Calculated properties

## HfF4(100) carrying one additional HfF4 formula unit, ligand transfer F* + SiCl4 → Cl* + SiFCl3, which hands Cl to the added Hf atom (originally bonded to 6 F), 1.52 nm² slab cell
rev-vdW-DF2//r²SCAN+rVV10 results
remark: not checked against measurements
energy of adsorption before the reaction step (negative if bound): -0.38 eV
energy change of reaction, separated reactants to products after desorption: -0.02 eV
reaction energy from the separated reactants to the adsorbed products, before desorption: -0.49 eV
desorption energy of the product molecule: 0.48 eV
net reaction energy including product desorption, relative to the separated reactants, for the lowest-energy surface form found: -0.21 eV

## gas-phase ion-pair formation e⁻ + Mn(allyl) → Mn⁺ + allyl⁻ + e⁻
CCSD(T)//ωB97X-D3(BJ) results
remark: not checked against measurements
thermodynamic threshold (T = 0 K): 8.03 eV

## gallium arsenide, B substituting for Ga complexed with an As vacancy, most stable configuration of each charge state
DD-r²SCAN results
lowest eigenvalue of the elastic dipole tensor in charge state +3, with the Fermi level at the VBM (positive for lattice expansion): 1.3 eV
intermediate principal value of the elastic dipole tensor (positive = expansive) for charge state +3, Fermi level at the VBM: 1.3 eV
P1 in the +3 charge state for EF = Ev (elastic dipole principal values ordered P1 ≥ P2 ≥ P3, positive for dilatation of the crystal): 8.2 eV

## silicon [Fd-3m], substitutional As on the Si site at the (111) extrinsic stacking fault, charge state +1
PBEsol on rescaled r²SCAN geometries (VASP) results
remark: not checked against measurements
segregation energy at the site closest to the fault plane (negative = bound): 0.020 eV
segregation energy at the lowest-energy site near the fault (negative = bound): -0.020 eV

## monoclinic (P21/c) ZrO2 with Ce on 6.25% of the cation sites, clamped to the polar phase's (001) plane at -3% biaxial strain, in its own lowest orientation, one quasi-random Zr30Ce2O64 cell
PBEsol results
remark: not checked against measurements; the monoclinic phase is strongly distorted
shortest axis of the pseudocubic unit cell: 4.925 Å
length of the middle pseudocubic axis: 5.115 Å
longest pseudocubic lattice parameter: 5.475 Å

## cubic SiC (3C, F-43m) with 3.7% of the silicon atoms replaced by bismuth (1.8×10²¹ cm⁻³), non-SOC calculation, ordered array of neutral impurities, host at its undoped r2SCAN lattice constants
r2SCAN results
remark: the same calculation in HSE06 missed its lab check
theoretical doping-induced change in the separation of the host-like conduction and valence band edges: 0.001 eV

## one Ca atom on free-standing graphene with a four-atom hole (one C and its three neighbours), where it lands, in a periodic sheet of 68 atoms
r²SCAN+rVV10 results
work function on the adatom side of the sheet: 3.43 eV

## IGZO [P2/m], antisite Zn on the Ga sublattice, ordered cations, spin moment of 2 μB in the +1 charge state and 1 μB in the 0 charge state, with the +1 state in a metastable geometry
DD-r²SCAN + one-dimensional multiphonon theory with HSE06 coupling results
remark: from an extrapolated curve; near or past the s-wave limit, so it only shows fast capture; such values missed their lab check badly, and real capture can be far faster
direct non-radiative multiphonon capture cross-section for holes at room temperature, defect initially in charge state 0: 2.7e-14 cm²

## dissociation of Si3H8* into SiH3SiH2SiH2* and H* on the Si-terminated CoSi2(111) surface precovered with 16.1 Si atoms/nm², slab cell with a surface area of 1.12 nm²
RPBE//rev-vdW-DF2 results
remark: not checked against measurements
ΔE_rxn (species adsorbed separately): -0.80 eV

## C-for-Se substitution in a freestanding 1T-phase PtSe2 monolayer
dielectric-dependent range-separated hybrid r²SCAN results
q at EF = E_VBM + Eg/2: 0.00 e
highest stable charge state: 1 e
lower limit of the stable charge-state range: -1 e

## substitutional Hf–Se vacancy complex, with Hf at the Mo site, in freestanding monolayer 2H-MoSe2
dielectric-dependent range-separated hybrid r²SCAN results
remark: such values missed their lab check
(+/0) level relative to the valence band maximum: 0.18 eV
donor ionization energy (+/0): 2.26 eV
ε(+1/0) − E_vac: -5.81 eV
acceptor ionization energy (0/-): 1.01 eV
(0/-) level's depth below the conduction band minimum: 1.43 eV
ε(0/-1) − E_vac: -4.98 eV

## gaseous Pt(CO)(PH3), name: carbonyl(phosphine)platinum
ωB97M-V//ωB97X-D3(BJ) results
remark: not checked against measurements
adiabatic electron affinity EA_ad: 0.08 eV

## adlayer of dmap on Ni-terminated δ-Ni2Si(100) (axes b < a < c), 1.05 nm² cell, dmap: 1-dimethylamino-2-propoxide
rev-vdW-DF2 results
remark: not checked against measurements; a forced packing, past saturation
mean energy of formation per adspecies at a surface density of 4.8 nm⁻², relative to CH4, H2O, NH3 and H2 gases: 4.18 eV

## amorphous indium gallium zinc oxide with an atomic ratio of In:Ga:Zn = 10:1:1, O atom (bonded to 3 In and 1 Zn; 3.63 Å from the defect) at interstitial H (charge -1; as a hydroxyl; nearest metals In at 2.5 Å, In at 2.8 Å, In at 2.8 Å, Ga at 2.8 Å and Zn at 2.9 Å)
r2SCAN results
remark: such values missed their lab check; a learned potential made the glass; it may ionize in a larger cell; metals trap two of the electrons, and in HSE06 such forms are almost never as stable as charge +1; includes a lasting rearrangement of the glass
¹⁷O quadrupole coupling constant (C_Q): 2.19 MHz
asymmetry parameter of the nuclear quadrupole interaction: 0.34

## hydroxylated (-111) surface of monoclinic ZrO2, with 4.5 bridging OH groups per nm², tetrakis(dimethylamido)hafnium adsorbed on a full inhibitor layer of butanal (bound by butanal + H* → C4H9O*; 3.0 per nm²), less one molecule per cell,, cell footprint 1.33 nm², gas pressure set to 10 Pa
transition-state theory on optB88-vdW//r²SCAN+rVV10 results
remark: not checked against measurements; with estimated vibrations
log10 of the equilibrium fractional coverage by the intact molecule at 250 °C, ignoring reactions: -2.7

## ferroelectric lithium niobate [R3c], interstitial Mo atom
DD-RSH-CAM results
remark: a lower state may be missing; an unsure finite-size correction; a charge may not be stable; the guest may have taken a host atom's site; this method missed its lab check on levels
0–0 transition energy for electron capture starting from charge state +6: 3.17 eV
reorganization energy for electron capture by the q = +6 defect: 1.10 eV
⟨ħω⟩ (e⁻ capture, initial q = +6): 86 meV
lower bound on the HR factor for electron capture at charge +6: 12.8
classical barrier height Eb for radiationless electron capture at defect charge +6: 0.98 eV
emission peak energy for radiative electron capture in charge state +6: 2.07 eV